Computed values

When a Si atom (in SiH3; bonded to 3 H, and to Si of the surface) of reacted Si2H6 (split into SiH3 (on Si) and H4OSi (with OH from the slab, with no bond to the surface)) on (OH + H)/Si0.5Ge0.5(100) (Si–OH and Ge–H on each dimer, alternate sides of the row) (coverage 0.82 per nm²) is calculated with r2SCAN on r2SCAN+rVV10 geometries (remark: one random arrangement of the alloy; other products may be lower), the Bader charge of Si (ground state) is 1.89 e, the Bader charge of Si (with the core hole, counting its charge) is 0.85 e and the adsorbate's gain of Bader electrons with the core hole (which overstates the charge transfer) is 0.81. We ran r2SCAN on r2SCAN+rVV10 geometries on a Si atom (in C3H9Si; bonded to 3 C, and to O of the surface) of reacted SiMe3Cl (split into C3H9Si (on O) and Cl (on Zn)) on bare wurtzite ZnO(10-10) surface (coverage 0.75 per nm²) (remark: other products may be lower) and found that its Bader charge of Si (ground state) is 2.88 e, its Bader charge of Si (with the core hole, counting its charge) is 2.14 e and its adsorbate's gain of Bader electrons with the core hole (which overstates the charge transfer) is 0.28. When Mg on Si's site next to Ti on Si's site in beta-Si3N4 (P63/m) (charge -2) is calculated with r2SCAN meta-GGA, the Bader charge of Si (one atom 4.1 Å from the defect's centre) is 3.08 e and the Bader charge of N (one atom 4.4 Å from the defect's centre) is -2.32 e. When a surface Si atom (bonded to Si and 4 Ti, and to Ga of the adsorbate; level with the adsorbate-free surface's top heavy atom) beside reacted GaCl3 (split into Ga (on Si) and 3 × Cl (on Ti)) on clean C54-TiSi2(001) (coverage 0.64 per nm²) is calculated with r2SCAN on r2SCAN+rVV10 geometries (remark: the thin slab distorts; the surface is metastable, as it has a lower form; other products may be lower), the Bader charge of Si (ground state) is -0.62 e and the Bader charge of Si (with the core hole, counting its charge) is -1.09 e. When a surface Si atom (bonded to O and 2 Si, and to O of the adsorbate; 1.5 Å below the adsorbate-free surface's top heavy atom) beside reacted COS (inserted into a surface Si-Si bond) on (OH + H)/Si(100)-(2×1) (one pair per dimer, all OH on one side of the row) (coverage 0.85 per nm²) is calculated with r2SCAN on r2SCAN+rVV10 geometries (remark: the surface is metastable, as it has a lower form; other products may be lower), the Bader charge of Si (ground state) is 1.53 e and the Bader charge of Si (with the core hole, counting its charge) is 0.83 e. We ran r2SCAN on r2SCAN+rVV10 geometries on a Si atom (in SiH3; bonded to 3 H, and to 2 Ti of the surface) of the adsorbed product of the step SiH4 → SiH3* + H* on clean TiN(100) surface (coverage 0.86 per nm²) (remark: the program warned about the relaxation's electronic state; the product may have lower forms) and found that its Bader charge of Si (ground state) is 1.50 e, its Bader charge of Si (with the core hole, counting its charge) is 0.92 e and its adsorbate's gain of Bader electrons with the core hole (which overstates the charge transfer) is 0.61. When a Si atom (in SiH; bonded to H, and to 3 Ir of the surface) of the adsorbed product of the step SiH3* → SiH2* + H* (earlier: SiH4 dissociates at its bond to H) on pristine Ir(111) (coverage 0.98 per nm²) is calculated with r2SCAN on r2SCAN+rVV10 geometries (remark: one H had left the Si atom beforehand, which the equation doesn't show; the product may have lower forms), the Bader charge of Si (ground state) is 1.96 e, the Bader charge of Si (with the core hole, counting its charge) is 0.59 e and the adsorbate's gain of Bader electrons with the core hole (which overstates the charge transfer) is 2.03. We ran r2SCAN on r2SCAN+rVV10 geometries on a Si atom (bonded to 4 F, and to O of the surface) of intact adsorbed SiF4 on hydroxylated monoclinic HfO2(001), with 7.6 bridging OH per nm² (coverage 0.95 per nm²) and found that its Bader charge of Si (ground state) is 3.27 e, its Bader charge of Si (with the core hole, counting its charge) is 3.54 e and its adsorbate's gain of Bader electrons with the core hole (which overstates the charge transfer) is 0.29. We ran r2SCAN meta-GGA on the B_Si-Be_Si complex in 4H-silicon carbide (4H polytype, charge -1, on the Si site with 4 C at 1.89 to 1.90 Å) and found that its Bader charge of Si (one atom 3.2 Å from the defect's centre) is 2.73 e, its Bader charge of Si (one atom 3.3 Å from the defect's centre) is 2.74 e, its Bader charge of Si (one atom 3.4 Å from the defect's centre) is 2.72 e, its Bader charge of C (one atom 3.4 Å from the defect's centre) is -2.28 e, its Bader charge of Si (one atom 3.8 Å from the defect's centre) is 2.71 e and its Bader charge of Si (one atom 3.9 Å from the defect's centre) is 2.73 e. When a Si atom (in Cl2HSi; bonded to H and 2 Cl, and to As of the surface) of reacted SiHCl3 (split into Cl2HSi (on As) and Cl (on Ga)) on bare GaAs(110) (coverage 0.74 per nm²) is calculated with r2SCAN on r2SCAN+rVV10 geometries (remark: other products may be lower), the Bader charge of Si (ground state) is 2.41 e, the Bader charge of Si (with the core hole, counting its charge) is 1.49 e and the adsorbate's gain of Bader electrons with the core hole (which overstates the charge transfer) is 0.89. We ran r2SCAN meta-GGA on the Al_Si-O_N complex in sinoite (disilicon dinitride oxide) (charge 0) and found that its Bader charge of Si (mean over 2 atoms 3.7 Å from the defect's centre) is 3.12 e. When a Si atom (in H7NSi3; bonded to 2 H and N, and to N of the surface; one of 2 alike) of reacted trisilylamine (split into H7NSi3 (on N) and 2 × H (on Al)) on clean AlN(10-10) surface (coverage 1.08 per nm²) is calculated with r2SCAN on r2SCAN+rVV10 geometries (remark: other products may be lower), the Bader charge of Si (ground state) is 2.85 e, the Bader charge of Si (with the core hole, counting its charge) is 2.37 e and the adsorbate's gain of Bader electrons with the core hole (which overstates the charge transfer) is 0.45.